First-principles data

formula; space group; system; method; remark; result
BaPtCu4; P-6m2, no. 187; -; GGA-PBEsol; -; "D(E) averaged from about 0.2 eV below to about 0.2 eV above EF 0.289 states/eV per atom; arithmetic mean of the Voigt and Reuss shear moduli 39.34 GPa; modulus of elasticity (Hill average) 104.8 GPa; elastic tensor component C11 136.4 GPa; elastic tensor component C12 74.16 GPa; elastic tensor component C13 85.84 GPa"
B3GaSb4; P3m1, no. 156; -; DFT-LDA; -; D(E) averaged from about 0.2 eV below to about 0.2 eV above EF 0.146 states/eV per atom
Ti6N2O; P-31m, no. 162; -; r2SCAN+rVV10; -; D(E) averaged from about 0.2 eV below to about 0.2 eV above EF 0.731 states/eV per atom
Ba2AuCu; Fm-3m, no. 225; -; vdW-DF-cx; -; "D(E) averaged from about 0.2 eV below to about 0.2 eV above EF 0.887 states/eV per atom; arithmetic mean of the Voigt and Reuss shear moduli 19.84 GPa; modulus of elasticity (Hill average) 51.21 GPa; elastic tensor component C11 64.54 GPa; elastic tensor component C12 28.83 GPa; elastic tensor component C44 21.29 GPa"
CdSn4O5; I-4m2, no. 119; on the lattice of CdZn4O5; mTASK; -; D(E) averaged from about 0.2 eV below to about 0.2 eV above EF 0.198 states/eV per atom
Mn5Pt; Cmmm; -; GGA-PBEsol; doubtful; "D(E) averaged from about 0.2 eV below to about 0.2 eV above EF 0.911 states/eV per atom; spin polarization around the Fermi energy 11.43 %; maximum spin magnetic moment on a single atom 2.229 Bohr magnetons"
Y5Te; P4/mmm, no. 123; -; r²SCAN; -; "D(E) averaged from about 0.2 eV below to about 0.2 eV above EF 1.460 states/eV per atom; direction-averaged Drude plasma frequency 2.467 eV; in-plane Drude plasma frequency 2.304 eV; ωp ∥ c 2.766 eV; direction-averaged ρλ 19.29 10⁻¹⁶ Ω m²; ρ0λ within the basal plane 21.05 10⁻¹⁶ Ω m²"
IrNiCu; I4mm, no. 107; at 5 GPa; MS0; -; "D(E) averaged from about 0.2 eV below to about 0.2 eV above EF 1.125 states/eV per atom; Fermi velocity averaged over the Fermi surface 3.119 10⁵ m/s"
Ti2Rh; I4/mmm, no. 139; -2.4% biaxial strain in the (001) plane; SG4; doubtful: the average over energy may be far from the value at the Fermi level itself, and can even change the other way; D(E) averaged from about 0.2 eV below to about 0.2 eV above EF 0.436 states/eV per atom
Mg4TiAg; P4/mmm, no. 123; on the lattice of Mg4ScAg; TM; -; D(E) averaged from about 0.2 eV below to about 0.2 eV above EF 0.677 states/eV per atom
ScSbSe; P4/nmm, no. 129; +4.5% uniaxial strain along [001], other dimensions held; DFT-LDA; -; "D(E) averaged from about 0.2 eV below to about 0.2 eV above EF 0.397 states/eV per atom; elastic strain energy 15.77 meV atom⁻¹; uniaxial stress σ (positive in tension) 4.505 GPa"
Ca3Sc2Os; P4/mmm, no. 123; -; r²SCAN; -; D(E) averaged from about 0.2 eV below to about 0.2 eV above EF 0.804 states/eV per atom
Sn2SiGe3; P3m1, no. 156; -; optPBE-vdW; -; D(E) averaged from about 0.2 eV below to about 0.2 eV above EF 0.072 states/eV per atom
BaFeCoP2; I-4m2; -; rMS-RPBEl; -; D(E) averaged from about 0.2 eV below to about 0.2 eV above EF 0.362 states/eV per atom
NbPt; Amm2; +1% uniaxial strain along [001], other dimensions held; GGA-PBEsol; -; "D(E) averaged from about 0.2 eV below to about 0.2 eV above EF 1.109 states/eV per atom; elastic strain energy 1.651 meV atom⁻¹; uniaxial stress σ (positive in tension) 2.986 GPa"
B2PBi; R3m, no. 160; -; AM05; -; D(E) averaged from about 0.2 eV below to about 0.2 eV above EF 0.044 states/eV per atom